Simulation summary

cubic ordered In₀.₂₅Al₀.₇₅As in P4̄3m, No. 215, substitutional rhenium impurity at the indium site, alloy with an ordered atomic arrangement by r²SCAN -> r_min(Re–As), charge state q = +2 2.43 Å, Re off-site displacement, q = +2 0.01 Å, r_min(Re–As), charge state q = +1 2.43 Å, Re off-site displacement, q = +1 0.01 Å, r_min(Re–As), charge state q = 0 2.43 Å, Re off-site displacement, q = 0 0.01 Å